DFT results

With PBEsol (partly with r2SCAN force constants) + T-matrix, we obtain for the point defect Br_C in 4H-SiC (4H, hexagonal C site, charge state +3) (remark: not checked against measurements; the defect's scattering is probably a little low; a charged defect's resonance can depend on the cell's size; from a small supercell, whose images affect the defect strongly) a frequency of the lowest phonon-scattering resonance, sharp or broad, determined from scattering phase shifts of 4.7 THz.
Calculations on the point defect Hf_Ga in ZnInGaO4 (R3m) (ordered cell, defect charge +1) with r2SCAN + T-matrix (remark: not checked against measurements; the defect's scattering is probably a little low; a charged defect's resonance can depend on the cell's size; the real, disordered material conducts heat much less well) yield a frequency of the lowest phonon-scattering resonance, sharp or broad, determined from scattering phase shifts of 3.0 THz.
With r2SCAN + T-matrix, we obtain for the point defect As_N in β-Si3N4 (Wyckoff 6h N site, charge state -2, off-centre As) (remark: not checked against measurements; the defect's scattering is probably a little low; a charged defect's resonance can depend on the cell's size; this method makes the pure crystal's conductivity far too high) a frequency of the lowest phonon-scattering resonance, sharp or broad, determined from scattering phase shifts of 3.3 THz.
Calculations on the point defect Fe_i in zincblende BN (q = +1, 1 unpaired spin) with r2SCAN + T-matrix (remark: not checked against measurements; the defect's scattering is probably a little low; a charged defect's resonance can depend on the cell's size; leaves out scattering by the defect's spin or reorientation; rough, as an atom is too loosely held to be harmonic) yield a frequency of the lowest phonon-scattering resonance, sharp or broad, determined from scattering phase shifts of 2.4 THz.
With r2SCAN + T-matrix, we obtain for the point defect Ta_i in diamond cubic Si (defect charge +2, spin magnetic moment 3 μ_B) (remark: not checked against measurements; leaves out scattering by the defect's spin or reorientation) a frequency of the lowest phonon-scattering resonance, sharp or broad, determined from scattering phase shifts of 5.3 THz.
Calculations on the point defect P_i in sapphire (Al2O3) (defect charge of -1) with PBEsol (partly with r2SCAN force constants) + T-matrix (remark: not checked against measurements; the defect's scattering is probably a little low; a charged defect's resonance can depend on the cell's size) yield a frequency of the lowest phonon-scattering resonance, sharp or broad, determined from scattering phase shifts of 3.9 THz.
Calculations on interstitial F in C (Fd-3m) (neutral, 1 unpaired electron) with r2SCAN + T-matrix (remark: not checked against measurements; leaves out scattering by the defect's spin or reorientation; rough, as an atom is too loosely held to be harmonic) yield a frequency of the lowest phonon-scattering resonance, sharp or broad, determined from scattering phase shifts of 2.9 THz.
Calculations on the point defect C_i in MgO (Fm-3m) (defect charge of +4) with HSE06 (partly with r2SCAN force constants) + T-matrix (remark: not checked against measurements; the defect's scattering is probably a little low; a charged defect's resonance can depend on the cell's size) yield a frequency of the lowest phonon-scattering resonance, sharp or broad, determined from scattering phase shifts of 4.4 THz.